[DFT-r2SCAN] ferroelectric orthorhombic hafnia, strontium at the hafnium position, total spin moment of 1 μB in the -1 charge state and 0 μB in the -2 charge state (remark: one charge is never the lowest (negative U); such barriers missed their lab check, and real ones can be far lower): classical electron capture barrier at charge -1 from the configuration coordinate diagram = 1.35 eV
[DFT-HSE06] MgO (Fm-3m), C on O's site, net spin 1 μB at charge +3 and 2 μB at charge +2, in a metastable form at charge +2 (remark: it has rearranged away from the named sites; one charge is never the lowest (negative U); a lower electronic state was found; from an extrapolated curve; such barriers missed their lab check, and real ones can be far lower): classical electron capture barrier at charge +3 from the configuration coordinate diagram = 0.18 eV
[DFT-HSE06] rutile titanium dioxide, tungsten at the titanium position, total spin moment of 1 μB in the +1 charge state and 2 μB in the 0 charge state (remark: depends on the cell's size; from an extrapolated curve; such barriers missed their lab check, and real ones can be far lower): classical electron capture barrier at charge +1 from the configuration coordinate diagram = 0.10 eV, nonradiative electron capture barrier in the Marcus approximation, charge state +1 before capture = 0.11 eV
[DFT-r2SCAN] gallium arsenide (GaAs), zinc–vacancy defect pair (Zn_Ga–Vac_Ga), total spin moment of 2 μB in the 0 charge state and 1 μB in the -1 charge state (remark: the same atoms are lower as another defect; it has rearranged away from the named sites; the spin is unsure; one vibration describes it poorly; such barriers missed their lab check, and real ones can be far lower): classical electron capture barrier at charge 0 from the configuration coordinate diagram = 0.11 eV
[DFT-r2SCAN] monoclinic ZrO2 (P21/c), Pt on Zr's site, net spin 1 μB at charge -3 and 0 μB at charge -4, in a metastable form at charge -4 (remark: one charge is never the lowest (negative U); it has rearranged away from the named sites; such barriers missed their lab check, and real ones can be far lower): classical electron capture barrier at charge -3 from the configuration coordinate diagram = 0.21 eV
[DFT-r2SCAN] diamond cubic Si (Fd-3m), interstitial Si, net spin 0 μB at charge +2 and 1 μB at charge +1 (remark: one charge is never the lowest (negative U); such barriers missed their lab check, and real ones can be far lower): hole capture barrier E_b (classical, CCD, initial charge state q = +1) = 0.00 eV
[DD-r²SCAN] argutite (germania), manganese at the germanium position, total spin moment of 3 μB in the 0 charge state and 4 μB in the -1 charge state (remark: such barriers missed their lab check, and real ones can be far lower): classical electron capture barrier at charge 0 from the configuration coordinate diagram = 0.17 eV, nonradiative electron capture barrier in the Marcus approximation, charge state 0 before capture = 0.21 eV, hole capture barrier E_b (classical, CCD, initial charge state q = -1) = 0.70 eV, Marcus barrier for hole capture in charge state -1 = 0.53 eV
[DFT-r2SCAN] HZO (HfZrO4) (Pc), antimony at the hafnium position, total spin moment of 1 μB in the -4 charge state and 0 μB in the -5 charge state (remark: one charge is never the lowest (negative U); the same atoms are lower as another defect; an unsure charge correction; such barriers missed their lab check, and real ones can be far lower): classical electron capture barrier at charge -4 from the configuration coordinate diagram = 0.15 eV, nonradiative electron capture barrier in the Marcus approximation, charge state -4 before capture = 0.13 eV
[DFT-HSE06] aluminum nitride (AlN), beryllium–vacancy defect pair (Be_Al–Vac_N), total spin moment of 0 μB in the 0 charge state and 1 μB in the -1 charge state (remark: such barriers missed their lab check, and real ones can be far lower): classical electron capture barrier at charge 0 from the configuration coordinate diagram = 0.03 eV, nonradiative electron capture barrier in the Marcus approximation, charge state 0 before capture = 0.03 eV
[DFT-r2SCAN] InGaZnO4 (P2/m), F on O's site next to W on In's site, with its cations ordered, on the In site with 6 O neighbours at a mean 2.19 Å and the O site with 1 Ga + 3 In neighbours at a mean 2.15 Å, net spin 1 μB at charge +3 and 2 μB at charge +2 (remark: the pair isn't bound at some charges; such barriers missed their lab check, and real ones can be far lower): hole capture barrier E_b (classical, CCD, initial charge state q = +2) = 0.15 eV
[DFT-HSE06] β-gallium(III) oxide (C2/m), selenium at the oxygen position, O site type: 4 × Ga at mean 2.01 Å, spin polarization 0 μB at q = +6 and 1 μB at q = +5 (remark: it has rearranged away from the named sites; one charge is never the lowest (negative U); an unsure charge correction; the host also self-traps holes; such barriers missed their lab check, and real ones can be far lower): hole capture barrier E_b (classical, CCD, initial charge state q = +5) = 0.12 eV
[DD-r²SCAN] gallium nitride (GaN), iron–indium defect pair (Fe_Ga–In_Ga), total spin moment of 4 μB in the +1 charge state and 5 μB in the 0 charge state (remark: from an extrapolated curve; such barriers missed their lab check, and real ones can be far lower): hole capture barrier E_b (classical, CCD, initial charge state q = 0) = 0.01 eV, Marcus barrier for hole capture in charge state 0 = 0.02 eV
[DFT-HSE06] 3C-silicon carbide (F-43m), silicon self-interstitial, total spin moment of 1 μB in the +1 charge state and 0 μB in the 0 charge state (remark: one charge is never the lowest (negative U); such barriers missed their lab check, and real ones can be far lower): classical electron capture barrier at charge +1 from the configuration coordinate diagram = 0.22 eV, nonradiative electron capture barrier in the Marcus approximation, charge state +1 before capture = 0.15 eV, Marcus barrier for hole capture in charge state 0 = 1.32 eV
[DD-r²SCAN] bixbyite yttria, calcium at the yttrium position, Y site type: 6 × O at mean 2.28 Å, spin polarization 1 μB at q = 0 and 0 μB at q = -1 (remark: the same atoms are lower as another defect; the host also self-traps holes; from an extrapolated curve; such barriers missed their lab check, and real ones can be far lower): hole capture barrier E_b (classical, CCD, initial charge state q = -1) = 0.01 eV, Marcus barrier for hole capture in charge state -1 = 0.00 eV
[DFT-r2SCAN] α-quartz silica, phosphorus–vacancy defect pair (P_Si–Vac_Si), spin magnetic moments of 1 and 0 μB in charge states -2 and -3, respectively, metastable in charge state -3 (remark: one charge is never the lowest (negative U); an unsure charge correction; one vibration describes it poorly; such barriers missed their lab check, and real ones can be far lower): classical electron capture barrier at charge -2 from the configuration coordinate diagram = 0.01 eV, nonradiative electron capture barrier in the Marcus approximation, charge state -2 before capture = 0.06 eV, Marcus barrier for hole capture in charge state -3 = 1.64 eV
[HISS] antiferrodistortive STO, platinum at the titanium position, total spin moment of 0 μB in the 0 charge state and 1 μB in the -1 charge state (remark: depends on the cell's size; may include a distortion of the host itself; such barriers missed their lab check, and real ones can be far lower): classical electron capture barrier at charge 0 from the configuration coordinate diagram = 0.25 eV, hole capture barrier E_b (classical, CCD, initial charge state q = -1) = 0.85 eV
[DFT-r2SCAN] beta-silicon nitride (P6_3/m), hydrogen–hydrogen defect pair (H_i–H_i), total spin moment of 0 μB in the +2 charge state and 1 μB in the +1 charge state (remark: one charge is never the lowest (negative U); the pair isn't bound at some charges; one vibration describes it poorly; such barriers missed their lab check, and real ones can be far lower): hole capture barrier E_b (classical, CCD, initial charge state q = +1) = 0.18 eV
[HISS] zinc oxide (ZnO), phosphorus at the oxygen position, total spin moment of 0 μB in the +1 charge state and 1 μB in the 0 charge state (remark: one charge is never the lowest (negative U); a lower electronic state was found; one vibration describes it poorly; such barriers missed their lab check, and real ones can be far lower): classical electron capture barrier at charge +1 from the configuration coordinate diagram = 0.38 eV
[DFT-r2SCAN] germanium (Ge), aluminum–sulfur defect pair (Al_Ge–S_Ge), total spin moment of 1 μB in the 0 charge state and 0 μB in the -1 charge state (remark: it has rearranged away from the named sites; one charge would lose its carrier to a band; depends on the cell's size; one vibration describes it poorly; such barriers missed their lab check, and real ones can be far lower): classical electron capture barrier at charge 0 from the configuration coordinate diagram = 0.18 eV
[DD-r²SCAN] corundum (aluminum oxide), molybdenum interstitial, total spin moment of 2 μB in the +4 charge state and 3 μB in the +3 charge state (remark: the same atoms are lower as another defect; an unsure charge correction; from an extrapolated curve; such barriers missed their lab check, and real ones can be far lower): hole capture barrier E_b (classical, CCD, initial charge state q = +3) = 0.24 eV
[DFT-r2SCAN] bixbyite In2O3 (Ia-3), Zn on In's site, on the In site with 6 O neighbours at a mean 2.19 Å, net spin 2 μB at charge +1 and 1 μB at charge 0 (remark: the same atoms are lower as another defect; the host also self-traps holes; such barriers missed their lab check, and real ones can be far lower): hole capture barrier E_b (classical, CCD, initial charge state q = 0) = 0.08 eV
[HISS] rutile SnO2 (P42/mnm), Re on Sn's site, net spin 1 μB at charge +2 and 2 μB at charge +1 (remark: such barriers missed their lab check, and real ones can be far lower): classical electron capture barrier at charge +2 from the configuration coordinate diagram = 0.31 eV, nonradiative electron capture barrier in the Marcus approximation, charge state +2 before capture = 0.26 eV, hole capture barrier E_b (classical, CCD, initial charge state q = +1) = 0.33 eV, Marcus barrier for hole capture in charge state +1 = 0.33 eV